| compound | system | method | remark | result |
|---|---|---|---|---|
| otherwise H-covered Si(111) | reaction AsH2C(CH3)3(g) → AsHC(CH3)3* + H* (dissociative adsorption) at two neighbouring top atoms (bare Si and bare Si), 1.15 nm² cell | RPBE//r2SCAN+rVV10 | not checked against measurements | adsorption energy before reaction (negative if bound) -0.43 eV; reaction energy (from the separated reactants to the product) -1.83 eV |
| reaction Co(iPr-dad)2* → Co(CH3CH(CH3)NCHCNCH(CH3)CH3)(iPr-dad)* + H* on Si-terminated CoSi2(111) precovered with 4.0 CH3 per nm² | 1.49 nm² cell, iPr-dad: 1,4-diisopropyl-1,4-diazabutadiene | harmonic transition-state theory on rev-vdW-DF2 | this method missed its lab check on clean surfaces' barriers; the layer rearranges into a higher form than its reference, and a lower one may exist; may be too fast, as any rise to the separated fragments isn't counted | log10 of the forward rate constant in s⁻¹ (200 °C) 7.0; log10 of the forward rate constant in s⁻¹ (300 °C) 8.0; log10 of the forward rate constant in s⁻¹ (400 °C) 8.7 |